First-principles data

Task: estimate the HSE06 result for Ta₅Nb₄ (Fmmm) (-2.25% [010] uniaxial strain, lateral dimensions fixed).
Answer: computed band gap 0.00 eV

Q: What does r²SCAN give for CuCdGe2As4 (I-4) (+1.2% biaxial strain in the (001) plane) (remark: doubtful: the average over energy may be far from the value at the Fermi level itself, and can even change the other way)?
A: The density of states within about 0.2 eV of the Fermi level is 0.473 states/eV per atom.